First-principles data

Calculations on tetragonal Tl4SiO4 (thallium orthosilicate) in I4_1/a, no. 88 with HSE06, on r2SCAN's cells yield a volume deformation potential a_V of the HSE06 gap of 6.25 eV and a dE_g/dP (HSE06) of -619 meV per GPa.